β-GaS (P63/mmc), +2% biaxial strain in the (0001) plane by PBE+D3(BJ) (remark: without LO-TO splitting) => highest zone-center phonon 355 cm-1 [observed: unstrained GaS (β, P63/mmc): highest zone-centre phonon = 360.7 cm⁻¹ (298 K, A1g mode, Raman)]
otavite (CdCO3) by r2SCAN meta-GGA => density 4.944 g/cm³, mean distance to the nearest neighbour 1.494 Å, lattice constant a 4.964 Å, lattice constant c 16.29 Å, mean distance from the Cd site to its 6 nearest neighbours 2.305 Å [observed: density = 5.0265 g/cm³ (calcite type (otavite), 299 K, X-ray diffraction), a = 4.92, c = 16.298 Å (calcite type (otavite), 299 K, X-ray diffraction)]
C, ultrathin sheet by SCAN (remark: doubtful) => work function 4.23 eV
BaSr2O3 (P-3m1), -2% uniaxial strain along [0001] by RPBE => volume 19.4 Å³/atom